bare Cu(111) slab, surface Cu atom (bonded to 9 Cu, and to C of the adsorbate; 0.1 Å above the adsorbate-free surface's top heavy atom; one of 2 alike) beside intact adsorbed C2F4, coverage 1.14 per nm²
functional: PBEsol ΔSCF on r²SCAN+rVV10 geometries
remark: its lab check passed, but had no case like this
core-level Cu 2p3/2 binding energy (from the Fermi level, calibrated to one measured line): 932.89 eV
core-level Cu 2p3/2 binding-energy shift (relative to the substrate's own line): 0.08 eV